Simulation summary

Ge3S2Se (P21/m), tellurium-on-sulfur substitution (Te_S) (site 2 of 2), 1-in-8 replacement by r²SCAN+rVV10 → computed widest gap near the Fermi level 0.382 eV, computed gap between filled and empty levels 0.382 eV